Crystal	Space group	Case	Method	Remark	Result
CdI2-type Cl2Ti	-	(11-21) slab, Cl termination above Ti, from the bulk band edges	r2SCAN+U+rVV10	-	E_vac − E_VBM 4.9 eV
Ba2C2F3O6Y	Pbcn	yttrium-on-barium antisite (Y_Ba)	r2SCAN with HSE06 band edges	further charges may be stable	emission FWHM at room temperature for hole capture in charge state -1 1.02 eV
PRuSe	P21/c	fluorine substituting for selenium (F_Se)	r2SCAN with HSE06 band edges	-	donor level (0/+) above Ev 0.32 eV; donor level (0/+) below Ec 0.50 eV; acceptor level (-/0) above Ev 0.67 eV; acceptor level (-/0) below Ec 0.15 eV
Co0.75Ga0.25Pt3	Pm-3m	randomly substituted solid solution	DFT (r2SCAN)	-	average Co–Pt bond length 2.74 Å; average Ga–Pt bond length 2.75 Å
Mg4O5V	I4/m	(001) slab, Mg4O5V termination above Mg4O5V	r2SCAN+U	-	outward relaxation of surface Mg atoms relative to the slab center -0.04 Å; outward relaxation of surface V atoms relative to the slab center 0.02 Å; outward relaxation of surface O atoms relative to the slab center 0.01 Å
X1-La2O5Si	-	silicon vacancy (V_Si)	r2SCAN with HSE06 band edges	further charges may be stable	triple acceptor level (3-/2-) above Ev 2.66 eV; triple acceptor level (3-/2-) below Ec 3.57 eV; transition level (4-/3-) above Ev 2.67 eV; transition level (4-/3-) below Ec 3.56 eV
CaNiSn2	Cmcm	(010) slab, Ca termination above 2 Sn	DFT (r2SCAN)	-	γ_surf 0.6 J/m^2
Zn4O(AsO4)2	P21/c	Mo on As's site, site 4e at 0.34 0.5 0.73	DD-RSH-CAM	further charges may be stable	donor level (0/+) above Ev 4.22 eV; donor level (0/+) below Ec 1.50 eV
AlIn2N3	Cmc21	(100) slab, In termination above N	DFT (r2SCAN)	-	E − E_VBM of occupied surface states 0.14 eV; mean of the two principal surface stresses (tension positive) 0.6 N/m
CuGaMg2Se4	I-42m	magnesium vacancy (V_Mg)	r2SCAN with HSE06 band edges	further charges may be stable	unpaired-spin count for q = 0 2; unpaired-spin count for q = -1 1; unpaired-spin count for q = -2 0.00
WMg₃O₆	R-3, No. 148	Sm-for-Mg substitution	r2SCAN with HSE06 band edges	further charges may be stable	emission FWHM at room temperature for hole capture in charge state 0 0.69 eV
F4NO3RbTe	P-1	(010) slab, F termination above F and O	DFT (r2SCAN)	-	outward relaxation of surface F atoms relative to the slab center -0.08 Å
Er2MgSe4 spinel	-	interstitial erbium (Er_i)	hybrid DFT (HSE06)	further charges may be stable; 4f levels left out	triple donor level (2+/3+) above Ev 1.69 eV; triple donor level (2+/3+) below Ec 0.50 eV; double donor level (+/2+) above Ev 2.11 eV; double donor level (+/2+) below Ec 0.08 eV; donor level (0/+) above Ev 2.15 eV; donor level (0/+) below Ec 0.03 eV
CdCu2GeSTe3	Cm	tellurium-on-sulfur antisite (Te_S), in the growth limit that most favours this defect	r2SCAN+rVV10 with HSE06 band edges	-	defect formation energy of the 0 charge state for EF at the valence band edge 0.01 eV
NiTe5	Cmmm	-	r2SCAN+rVV10	-	calculated Eg (monolayer) 0.00 eV
Co12P7	P-6	(0001) slab, Co6P4 termination above Co6P3	DFT (r2SCAN)	-	electron work function 4.8 eV